First-principles data

Si0.5Ge0.5(100)(2×1) with one H on each dimer atom and 3.3 HF per nm² adsorbed onto it, surface area of 1.23 nm² per cell | r2SCAN+rVV10 (remark: a rebuilt layer, which a real surface needn't reach; from a provisional projection; one random arrangement of the alloy) | pre-modification mean ICOHP of intact back-bonds to Ge and Si at surface Si sites that receive 1 added H: -5.39 eV | average ICOHP of intact back bonds to Ge and Si after modification, for surface Si bonded to 1 added H: -5.53 eV